Relaxed structures from a DFT study of the gas-phase ligand exchange MnCp2 + Al(CH3)3 → Mn(CH3)Cp + Al(CH3)2Cp

They can include metastable forms and fragments. Learned potentials proposed many of the starting structures.

A free molecule (6 C, 8 H and 1 Mn atoms, sextet), relaxed in ωB97X-D3(BJ):
15
pbc="F F F"
Mn 0.027 0.583 -0.44
C 0.103 2.224 -1.685
H -0.82 2.335 -2.281
H 0.94 2.163 -2.402
H 0.233 3.166 -1.123
C 0.802 -0.545 1.494
H 1.567 -0.113 2.141
C 1.034 -1.4 0.38
H 2.008 -1.736 0.022
C -0.229 -1.758 -0.171
H -0.393 -2.417 -1.024
C -1.242 -1.125 0.604
H -2.318 -1.214 0.448
C -0.605 -0.375 1.633
H -1.107 0.211 2.404

An intermediate (1 Al, 13 C, 19 H and 1 Mn atoms, sextet), relaxed in ωB97X-D3(BJ):
34
pbc="F F F"
Mn -0.715 -0.499 -0.323
C -0.577 -0.503 2.287
H -1.539 -1.006 2.405
C 0.566 -1.049 1.68
H 0.69 -2.081 1.337
C 1.625 -0.062 1.758
H 2.69 -0.314 1.705
C 1.088 1.052 2.493
H 1.638 1.963 2.74
C -0.25 0.799 2.772
H -0.945 1.484 3.259
C -2.746 -0.336 -1.62
H -3.078 0.631 -2.002
C -1.879 -1.245 -2.286
H -1.434 -1.102 -3.272
C -1.712 -2.385 -1.449
H -1.12 -3.272 -1.683
C -2.472 -2.177 -0.265
H -2.559 -2.874 0.57
C -3.107 -0.908 -0.368
H -3.766 -0.459 0.376
Al 1.539 0.845 -0.177
C 3.037 2.077 -0.43
H 4.012 1.567 -0.344
H 3.01 2.547 -1.429
H 3.031 2.895 0.311
C 1.603 -0.734 -1.435
H 0.964 -1.636 -1.444
H 2.61 -1.131 -1.209
H 1.627 -0.371 -2.477
C -0.254 1.816 -0.351
H -1.247 1.651 0.109
H 0.097 2.724 0.167
H -0.427 2.094 -1.405
